the study of doping limits (r2SCAN+rVV10, against HSE06's band edges) run on KCuHfS3 (Cmcm) finished: n-type doping limit below the conduction band minimum = 0.16 eV, p-type Fermi level limit above Ev = -0.69 eV
r²SCAN run on LaMgAg (21-30) (P-62m, no. 189) finished: specific surface energy = 0.94 J m-2